Calculated properties

HSE run on tetragonal K2SrTa2O7 (I4/mmm, No. 139), at 3 gigapascals finished: calculated min. direct gap = 4.012 eV
HSE run on NaCl-type calcium telluride, at 1.5 gigapascals finished: calculated min. direct gap = 3.548 eV
GGA-PBEsol run on cubic Rb2PbZnF6 (Fm-3m, No. 225), at 7.5 gigapascals finished: calculated min. direct gap = 4.646 eV
HSE06+D3 run on monoclinic TeCl3 (Cm, No. 8) finished: calculated min. direct gap = 3.642 eV